Simulation summary

Calculations on Co₃Si in P6₃/mmc ((0001)-layered antiferromagnetic order) with r2SCAN yield a density of states within about 0.2 eV of the Fermi energy of 0.911 states/eV per atom and a maximum site-projected spin moment of 0.000 μB.

Calculations on MoNbS₂Se₂ in P3m1 with PBE+D3(BJ) yield a density of states within about 0.2 eV of the Fermi energy of 0.468 states/eV per atom.